the gas-phase protolysis SiH(CH3)3 + PH3 → CH3SiH(CH3)PH2 + CH4 by transition-state theory with Eckart tunneling on CCSD(T)//ωB97X-D3(BJ) (remark: the same calculation in ωB97M-V missed its lab check on rates) -> base-10 logarithm of the limiting high-pressure rate constant k_∞ in cm³ molecule⁻¹ s⁻¹ at 100 °C -53.1, base-10 logarithm of the limiting high-pressure rate constant k_∞ in cm³ molecule⁻¹ s⁻¹ at 200 °C -44.8, base-10 logarithm of the limiting high-pressure rate constant k_∞ in cm³ molecule⁻¹ s⁻¹ at 300 °C -39.2, base-10 logarithm of the limiting high-pressure rate constant k_∞ in cm³ molecule⁻¹ s⁻¹ at 400 °C -35.3
the gas-phase protolysis PtF6 + CH3C(O)OH → Pt(CH3C(O)O)F5 + HF by transition-state theory with Eckart tunneling on PW6B95-D3(BJ)//ωB97X-D3(BJ) (remark: the same calculation in ωB97M-V missed its lab check on rates; overstated, as the saddle lies below the reactants; strong spin-orbit coupling is left out) -> base-10 logarithm of the limiting high-pressure rate constant k_∞ in cm³ molecule⁻¹ s⁻¹ at 100 °C -12.6, base-10 logarithm of the limiting high-pressure rate constant k_∞ in cm³ molecule⁻¹ s⁻¹ at 200 °C -12.5, base-10 logarithm of the limiting high-pressure rate constant k_∞ in cm³ molecule⁻¹ s⁻¹ at 300 °C -12.5, base-10 logarithm of the limiting high-pressure rate constant k_∞ in cm³ molecule⁻¹ s⁻¹ at 400 °C -12.4